Computed values

ωB97M-V//ωB97X-D3(BJ) run on product complex of the gas-phase silylation Ta((CH3)3CN)(N(CH3)2)3 + Si2H6 → Ta((CH3)3CN)(N(CH3)2)2(SiH3) + SiH3N(CH3)2, 2S+1 = 1 (remark: not checked against measurements) finished: H − H(separated reactants) at 298 K = -8.3 kJ/mol
PBE0-D3(BJ)//ωB97X-D3(BJ) run on an intermediate of the gas-phase abstraction MoO2I2 + CH3 → MoO2I + CH3I, doublet, with both the old and the new bonds (remark: not checked against measurements) finished: H − H(separated reactants) at 298 K = -40.9 kJ/mol
r²SCAN-D4//ωB97X-D3(BJ) run on reaction intermediate of Al(CH3)2Cl + AlH3 → AlH(CH3)Cl + AlH2(CH3) (ligand exchange, gas phase), S = 0, new bonds formed and old bonds not yet broken (remark: not checked against measurements) finished: H − H(separated reactants) at 298 K = -119.0 kJ/mol
PBE0-D3(BJ)//ωB97X-D3(BJ) run on the product complex of the gas-phase ligand exchange BCl3 + AlI3 → BCl2I + AlClI2, singlet (remark: not checked against measurements) finished: H − H(separated reactants) at 298 K = -19.0 kJ/mol
r²SCAN-D4//ωB97X-D3(BJ) run on pre-reactive complex for the oxidative addition reaction PtCl2(CO) + SiH2Cl2 → Pt(SiH2Cl)Cl3(CO) in the gas phase, 2S+1 = 1 (remark: not checked against measurements) finished: H − H(separated reactants) at 298 K = -77.5 kJ/mol
PBE0-D3(BJ)//ωB97X-D3(BJ) run on the reactant complex of the gas-phase insertion MoCl4 + SiF2 → Mo(SiClF2)Cl3, triplet (remark: not checked against measurements) finished: H − H(separated reactants) at 298 K = -26.2 kJ/mol
r²SCAN-D4//ωB97X-D3(BJ) run on reactant complex of the gas-phase reaction HfCpCl3 + SiH3NHSiH3 → Hf(N(SiH3)2)CpCl2 + HCl, singlet; second reactant: a molecular model of an imide bridge; surface modeled: silicon nitride (remark: not checked against measurements) finished: H − H(separated reactants) at 298 K = -23.0 kJ/mol
PW6B95-D3(BJ)//ωB97X-D3(BJ) run on precomplex for the vapor-phase conversion of WCl5 and SiH3NHSiH3 into W(N(SiH3)2)Cl4 and HCl, doublet; second reactant: a molecular model of an imide bridge; surface modeled: silicon nitride (remark: not checked against measurements; strong spin-orbit coupling is left out) finished: H − H(separated reactants) at 298 K = -78.8 kJ/mol